First-principles data

Q: What does r2SCAN + harmonic transition-state theory give for a Si dangling bond back-bonded to three O atoms near the SiO2/Si(110) interface (4.3 Å into the amorphous SiO2 from interface 2, total charge 0, reaction: Si-H + HF → Si-F + H2) (remark: one path at one site in one model; only H's modes are counted; no tunnelling; not checked against measurements)?
A: The hydrogen-to-deuterium isotope effect on the backward reaction rate at 125 °C is 1.6 and the hydrogen-to-deuterium isotope effect on the backward reaction rate at 400 °C is 1.8.

Task: estimate the r2SCAN result for an O atom (bonded to 2 Ga and 1 Zn; 3.10 Å from the defect) at interstitial H (charge +1; as a hydroxyl; nearest metals Zn at 2.4 Å, Zn at 2.5 Å, Zn at 2.6 Å, Ga at 2.9 Å and Zn at 3.2 Å) in amorphous In-Ga-Zn-O (In:Ga:Zn = 2:1:3) (remark: such values missed their lab check; a learned potential made the glass; includes a lasting rearrangement of the glass).
Answer: NQCC C_Q for ¹⁷O 4.55 MHz and electric field gradient asymmetry parameter 0.59

Task: estimate the r2SCAN result for near-interface trivalent silicon (two N back bonds, one O back bond), Si4O5N2 on Si(001) (1.9 Å into the amorphous Si4O5N2 from interface 1, total charge 0, reaction: Si-Cl + H2O → Si-OH + HCl) (remark: one path at one site in one model; not checked against measurements).
Answer: reaction energy -0.39 eV

Task: estimate the r2SCAN on HSE06 geometries result for a Li_Ga-Ti_Ga pair in beta-gallium oxide (C2/m) (charge +1, spin 1, on the Ga site with 4 O at a mean 1.84 Å and the Ga site with 6 O at a mean 2.00 Å, about C1 symmetry, nucleus: O with 2 Ga at 1.89 to 2.01 Å and 1 Li at 1.93 Å, with the most spin) (remark: in a test radical the isotropic part was over 25% off the all-electron value).
Answer: isotropic ¹⁷O HFCC -51.2 MHz and ¹⁷O anisotropic hfi parameter (A∥ − a)/2 -57.7 MHz

Task: estimate the r2SCAN result for a Si_Al-Si_Al pair in zinc-blende aluminum arsenide (F-43m) (charge 0, atom: As with 1 Si at 2.34 Å and 2 Al at 2.46 Å, 2.3 Å from the defect).
Answer: ground-state partial charge on arsenic from Bader analysis -1.41 e and Δq_Bader(As) relative to the pristine bulk 0.58 e

Task: estimate the r2SCAN on r2SCAN+rVV10 geometries result for a Cl atom (bonded to In, and to Hf of the surface) of intact adsorbed InCl3 on a-HfO2 with OH coverage of 6.7 nm⁻² (θ = 0.84 nm⁻²) (remark: one small patch, and a learned potential made the glass).
Answer: Bader effective charge of chlorine in the ground state -0.67 e, Q_Bader of Cl (final state, incl. core-hole charge) 0.04 e and Bader electron gain ΔN of the adsorbate in response to core ionization (overestimates the transferred charge) 0.20

Q: What does RPBE//rev-vdW-DF2 give for the surface reaction CH3CH2I* → CH3CHI* + H* over Rh(111) at a Me-amd coverage of 2.5 per nm² (1.57 nm² cell, Me-amd: N,N'-dimethylacetamidinate) (remark: the barrier may be too high, as the path starts above the reactants' lowest state)?
A: The reverse barrier referenced to the products adsorbed separately is 0.33 eV.

Task: estimate the HISS result for the point defect Ge_La in hexagonal lanthanum oxide (net magnetization 1 μB (q = 0), 0 μB (q = -1), metastable geometry for q = -1) (remark: one charge is never the lowest (negative U)).
Answer: mass-weighted displacement ΔQ between charge states 0 and -1 4.94 amu^½ Å and largest shift in atomic position between the relaxed 0 and -1 charge states 0.65 Å